Computed values

| Compound | Case | Theory | Remark | Result |
|---|---|---|---|---|
| HfTiS₂Se₂ | two-dimensional structure | PBEsol | - | WF 5.5 eV |
| 1T-PtSSe | - | PET-OMAD-S (machine-learned potential) | doubtful: it includes the strain energy of another functional's geometry | formation energy -0.4 eV atom⁻¹ |